Mo(acac)3 on Mo(110) with 24.0 preadsorbed B atoms per nm², 1.75 nm² cell, acac: acetylacetonate
functional: optB88-vdW//rev-vdW-DF2
remark: the same calculation in rev-vdW-DF2 missed its lab check on clean surfaces; the search may have missed a lower arrangement of the layer; it binds differently on the clean surface
change in adsorption energy relative to the clean surface (positive = weaker binding): 4.19 eV

(CH₃)₃CNH₂* on tmm-precovered Ru(0001) (2.9 tmm/nm²), 1.02 nm² cell, tmm: trimethylenemethane
functional: r2SCAN+rVV10//rev-vdW-DF2
remark: the same calculation in rev-vdW-DF2 missed its lab check on clean surfaces; it binds differently on the clean surface
change in adsorption energy relative to the clean surface (positive = weaker binding): 1.21 eV

CH₂ adsorbate on Rh(111) with a preadsorbed Me-amd density of 2.5 nm⁻², 1.57 nm² cell, Me-amd: N,N'-dimethylacetamidinate
functional: optB88-vdW//rev-vdW-DF2
remark: the same calculation in rev-vdW-DF2 missed its lab check on clean surfaces; the clean surface's cell may differ in width
change in adsorption energy relative to the clean surface (positive = weaker binding): 0.06 eV